Computed values

According to HSE06-D3(BJ)//r2SCAN+rVV10, the etch step (*Ge)SiF3 + HF(g) + H2O(g) → *GeH + H2O(g) + SiF4(g) (HF breaking the last Si-Ge back bond, with H2O as the proton's relay) on hydrogen-terminated germanium (111) with one Ge-H bond per top-layer atom (A_cell = 1.25 nm²) (remark: not checked against measurements) has a ΔE_ads of the co-adsorbed reactant pair (negative if favorable) of -0.75 eV.